anatase TiO2 [I41/amd] by DFT-HSE06 -> calculated minimum direct band gap 3.848 eV [lab value: smallest direct gap = 3.5 eV (anatase)]
Sn₂CuAgNi₄ [P4/mmm, #123] by PET-OMat-S (machine-learned potential) (remark: without LO-TO splitting) -> ω_max(Γ) 236 cm⁻¹